DFT results

| compound | space group | case | theory | remark | anisotropic component (A∥ − A$_{iso}$)/2 of the ⁹¹Zr hyperfine tensor [MHz] |
|---|---|---|---|---|---|
| monoclinic ZrO2 | P21/c | Mg on Zr's site next to N on O's site, charge +2, spin 1/2, on the O site with 3 Zr at a mean 2.09 Å, about C1 symmetry, nucleus: Zr with 6 O at 2.00 to 2.30 Å and 1 N at 2.63 Å, 2.63 Å from the atom with the most spin | r2SCAN on HSE06 geometries | the isotropic part lacks core polarization; in a test radical the isotropic part was over 25% off the all-electron value | -2.88 |